We ran BEEF-vdW on a neutral In(La) center in cubic La6In2C in Fm-3m, cubic (36-atom supercell, referenced to the pure elements) (remark: doubtful: it includes the strain energy of another functional's geometry) and found that its formation energy E_f is 0.20 eV.